formula; system; functional; remark; mean length of the bonds involved in the stretch [angstrom]
a-SiO₂ surface at a coverage of 4.1 OH/nm²; band of the O-H stretch of OH bonded to Hf (one mode per cell) at the reacting site after the step (O)2HfCl2* + H2O → (O)2HfCl(OH)* + HCl (earlier: HfCl4 binds at O-H and loses Cl as HCl, then the grafted group loses Cl as HCl to another O-H), computational cell 1.5 nm² in area; rev-vdW-DF2; "one small patch, and a learned potential made the glass; the product may have lower forms"; 0.967